{"compound": "LaYAg3Zn", "space_group": "Cm", "system": "+2% biaxial strain in the (100) plane", "method": "r²SCAN", "longest Zn–X distance (X = first-shell neighbor) [angstrom]": 2.867, "perpendicular strain ε_⊥ along the (100) normal [%]": -2.292}
{"compound": "Ti2FeIr2PdZnGa", "space_group": "I212121", "system": "+1.2% uniaxial strain along [100]", "method": "GGA-PBEsol", "longest Zn–X distance (X = first-shell neighbor) [angstrom]": 3.320, "average transverse strain [%]": -0.455}
{"compound": "RhZn2Ga", "space_group": "P21/m", "system": "+1% biaxial strain in the (001) plane", "method": "r²SCAN", "longest Zn–X distance (X = first-shell neighbor) [angstrom]": 2.899, "perpendicular strain ε_⊥ along the (001) normal [%]": -0.710}
{"compound": "KNaZn3O4", "space_group": "Cm", "system": "+2.25% biaxial strain in the (001) plane", "method": "r²SCAN", "longest Zn–X distance (X = first-shell neighbor) [angstrom]": 2.034, "perpendicular strain ε_⊥ along the (001) normal [%]": -2.836}
{"compound": "Sr3Zn2Sn2", "space_group": "Immm", "system": "-3% biaxial strain in the (001) plane", "method": "r²SCAN", "longest Zn–X distance (X = first-shell neighbor) [angstrom]": 2.666, "perpendicular strain ε_⊥ along the (001) normal [%]": 2.383}
{"compound": "CaZnO2", "space_group": "Pmmn", "system": "+2.4% biaxial strain in the (001) plane", "method": "GGA-PBEsol", "longest Zn–X distance (X = first-shell neighbor) [angstrom]": 2.387, "perpendicular strain ε_⊥ along the (001) normal [%]": -1.447}
{"compound": "Zn3SeTe2", "space_group": "C222", "method": "HSE", "longest Zn–X distance (X = first-shell neighbor) [angstrom]": 2.687}
{"compound": "Zn7Cu", "space_group": "Fmmm", "system": "-1.5% biaxial strain in the (010) plane", "method": "r²SCAN", "longest Zn–X distance (X = first-shell neighbor) [angstrom]": 2.819, "perpendicular strain ε_⊥ along the (010) normal [%]": 1.835}
{"compound": "CdZn2STe2", "space_group": "C222", "system": "+1% biaxial strain in the (001) plane", "method": "HSE", "longest Zn–X distance (X = first-shell neighbor) [angstrom]": 2.686, "perpendicular strain ε_⊥ along the (001) normal [%]": -0.846}
{"compound": "ZnGaSnBi3", "space_group": "Imm2", "method": "r²SCAN", "longest Zn–X distance (X = first-shell neighbor) [angstrom]": 2.718}
{"compound": "Au2ZnSiSe4", "space_group": "Pmn21", "system": "-1% uniaxial strain along [001]", "method": "r²SCAN", "longest Zn–X distance (X = first-shell neighbor) [angstrom]": 2.958}
{"compound": "Zn4SiGe3O12", "space_group": "Cm", "system": "+2% biaxial strain in the (010) plane", "method": "HSE", "longest Zn–X distance (X = first-shell neighbor) [angstrom]": 1.981, "perpendicular strain ε_⊥ along the (010) normal [%]": -0.188}
{"compound": "Mn3Zn11", "space_group": "Immm", "system": "-3% biaxial strain in the (001) plane", "method": "GGA-PBEsol", "longest Zn–X distance (X = first-shell neighbor) [angstrom]": 2.814, "perpendicular strain ε_⊥ along the (001) normal [%]": 1.851}